Calculated properties

r2SCAN+rVV10 run on zircon-type holmium orthovanadate (remark: 4f moments left out) finished: net spin moment = 0.00 μB/atom
r²SCAN run on AlInZnO4 (Cmcm) finished: E_form = -2.25 eV atom⁻¹
r2SCAN+U run on Nb2MgO4 (Pnnm) finished: E_form = -2.80 eV atom⁻¹
r²SCAN run on Mg2ReC2 (Pnma) finished: E_form = 0.21 eV atom⁻¹